Ga2 Rh1 Sr6 [P31m, #157], In_Ga defect, 1 out of 6 by DFT-r2SCAN → substitution energy E_sub -0.33 eV
hexagonal YGaO3 [P63cm], P substituting for Ga, 1 in 6 by DFT-r2SCAN → substitution energy E_sub 2.25 eV
Ga1 In1 P1 Sb1 [Cm, #8], Pb_In defect (next to 1 P and 3 Sb), 1 out of 9 by DFT-HSE06 (remark: doubtful: it includes the strain energy of another functional's geometry) → substitution energy E_sub 1.55 eV
B1 Pd2 [Pnnm, #58], W_Pd defect, 1 out of 16 by DFT-r2SCAN → substitution energy E_sub 2.25 eV
Mo4 Nb2 W1 [R3m, #160], vanadium substitutional on molybdenum (next to 4 Mo and 4 Nb), 1 out of 16 by BEEF-vdW (remark: doubtful: it includes the strain energy of another functional's geometry) → substitution energy E_sub 0.03 eV
Al3 Pd4 Ti1 [R3̄m, #166], Ge_Al defect (site 1 of 2), 1 out of 12 by AM05 (remark: doubtful: it includes the strain energy of another functional's geometry) → substitution energy E_sub 1.33 eV
S2 Ti1 [I4₁/amd, #141], C_S defect, 1 out of 16 by DFT-HSE06 (remark: doubtful: it includes the strain energy of another functional's geometry) → substitution energy E_sub 5.16 eV
δ-Pd₂Al₃, Lu_Pd defect, 1 out of 12 by DFT-r2SCAN → substitution energy E_sub 3.44 eV
chalcopyrite-type CuPN₂, Hf_Cu defect, 1 out of 10 by AM05 (remark: doubtful: it includes the strain energy of another functional's geometry) → substitution energy E_sub 2.65 eV
S4 Sn1 Te1 [Pmn2₁, #31], In_Te defect, 1 out of 4 by r²SCAN+D3(BJ)-ATM → substitution energy E_sub -1.77 eV
As1 S2 Si1 Y4 [P2/m, #10], Ge_Si defect, 1 out of 4 by DFT-r2SCAN → substitution energy E_sub -0.41 eV
In1 Se1 [Pmmn, #59], Pb_In defect (6-fold site), 1 out of 12 by DFT-HSE06 (remark: doubtful: it includes the strain energy of another functional's geometry) → substitution energy E_sub 0.05 eV
fluorite-type NiSi₂, Cd_Si defect, 1 out of 32 by DFT-HSE06 (remark: doubtful) → substitution energy E_sub 0.57 eV
naquite (FeSi), Cu_Fe defect, 1 out of 16 by DFT (LDA) (remark: doubtful: it includes the strain energy of another functional's geometry) → substitution energy E_sub 1.18 eV
MgCu4Bi [F-43m], Sn substituting for Bi, 1 in 4 by optB88-vdW (remark: doubtful: it includes the strain energy of another functional's geometry) → substitution energy E_sub -0.60 eV
Cu1 In4 Mg1 [I4/mcm, #140], Au_Cu defect, 1 out of 4 by PET-OMat-S (machine-learned potential) → substitution energy E_sub -0.85 eV
Au1 Ba6 Pd2 Rh1 [R3, #146], Pt_Rh defect, 1 out of 4 by MACE-MPA-0 (machine-learned potential) → substitution energy E_sub -1.39 eV
double perovskite Ca₂OsInO₆, Al_In defect, 1 out of 4 by r²SCAN+D3(BJ)-ATM (remark: not the ground state) → substitution energy E_sub -3.16 eV
P1 Pd1 Sr1 [P2₁3, #198], Ag_Pd defect, 1 out of 8 by DFT-PBEsol → substitution energy E_sub 1.21 eV
N2 Nb1 Y1 [P6₃/mmc, #194], Zr_Nb defect, 1 out of 8 by DFT-PBEsol → substitution energy E_sub -0.76 eV
ilmenite-type LiNbO₃ [R3̄, #148], Si_O defect, 1 out of 24 by MS1 (remark: doubtful: it includes the strain energy of another functional's geometry) → substitution energy E_sub 7.25 eV
La1 Sc1 Se4 Tl2 [P2/m, #10], Cd_Sc defect, 1 out of 4 by DFT-r2SCAN → substitution energy E_sub 4.02 eV
Mg1 P4 Si2 Zn1 [I4̄, #82], In_Mg defect, 1 out of 5 by DFT-HSE06 (remark: doubtful: it includes the strain energy of another functional's geometry) → substitution energy E_sub 1.93 eV
C1 N2 Nb2 V1 [Pm, #6], O_C defect (site 1 of 2), 1 out of 4 by DFT-PBEsol → substitution energy E_sub -4.10 eV
Bi1 In4 Te2 [I4₁/amd, #141], S_Te defect, 1 out of 8 by DFT-HSE06 (remark: doubtful: it includes the strain energy of another functional's geometry) → substitution energy E_sub -0.03 eV
Cs2Li2TiO4 [P-1], N substituting for O (site 2 of 4), 1 in 16 by SevenNet-0+D3(BJ) (machine-learned potential) → substitution energy E_sub 5.01 eV
Nb3 Ni5 Sb5 [C2, #5], Mo_Nb defect (site 1 of 2), 1 out of 6 by GAM → substitution energy E_sub 1.28 eV
Al1 In1 Se2 [Cc, #9], Bi_Se defect (site 2 of 2), 1 out of 16 by PET-MAD-S 1.6 (machine-learned potential) → substitution energy E_sub 2.41 eV
Al3 Ti4 [Cmmm, #65], Si_Al defect, 1 out of 12 by DFT-HSE06 → substitution energy E_sub -0.62 eV
SC16 GaAs, Mo_Ga defect, 1 out of 16 by DFT-PBEsol (remark: doubtful) → substitution energy E_sub 2.13 eV
Pt5 Se9 Te1 [P1, #1], Bi_Pt defect (site 5 of 5), 1 out of 10 by DFT-r2SCAN (remark: doubtful: it includes the strain energy of another functional's geometry) → substitution energy E_sub 1.43 eV
Sr3PtSn3 [P-1], Al substituting for Sn (next to 1 Pt and 1 Sn), 1 in 12 by r²SCAN+D3(BJ)-ATM (remark: doubtful: it includes the strain energy of another functional's geometry) → substitution energy E_sub 1.03 eV